Formula  Space group  Case  Method  Remark  Result
4H-silicon carbide  -  silicon–silicon complex (Si_C–Si_C), lowest-energy configuration for each charge state  r2SCAN  not checked against measurements  relaxation volume (charge 0) 31.2 Å³; slope of the formation energy with tensile biaxial strain in the (001) plane (charge 0) -829 meV/%; slope of the formation energy with tensile strain under uniaxial stress along [100] (charge 0, minimum over orientations) -336 meV/%; slope of the formation energy with tensile strain under uniaxial stress along [100] (charge 0, maximum over orientations) -329 meV/%
monoclinic HfO2  P21/c  F on O's site next to Nb on Hf's site, in its lowest form at each charge  HSE06  the pair may not be bound; not checked against measurements  relaxation volume (charge +2, Fermi level at the valence band top) -2.7 Å³; relaxation volume (charge +2, Fermi level at the conduction band bottom) -2.5 Å³; slope of the formation energy with tensile biaxial strain in the (001) plane (charge +2, Fermi level at the valence band top) 122 meV/%; slope of the formation energy with tensile strain under uniaxial stress along [100] (charge +2, Fermi level at the valence band top) 91 meV/%
α-aluminum oxide  R-3c, #167  lead substitutional on aluminum, lowest-energy configuration for each charge state  HSE06  not checked against measurements  relaxation volume (charge -1, Fermi level at the valence band top) 19.3 Å³; relaxation volume (charge -1, Fermi level at the conduction band bottom) 11.0 Å³; slope of the formation energy with tensile biaxial strain in the (001) plane (charge -1, Fermi level at the valence band top) -696 meV/%; slope of the formation energy with tensile strain under uniaxial stress along [100] (charge -1, Fermi level at the valence band top) -244 meV/%
diamond cubic silicon  -  hydrogen–zinc complex (H_i–Zn_Si), lowest-energy configuration for each charge state  DD-r2SCAN  -  relaxation volume (charge 0) 10.0 Å³; slope of the formation energy with tensile biaxial strain in the (001) plane (charge 0, minimum over orientations) -83 meV/%; slope of the formation energy with tensile biaxial strain in the (001) plane (charge 0, maximum over orientations) -75 meV/%; slope of the formation energy with tensile strain under uniaxial stress along [110] (charge 0, minimum over orientations) -69 meV/%; slope of the formation energy with tensile strain under uniaxial stress along [110] (charge 0, maximum over orientations) -2 meV/%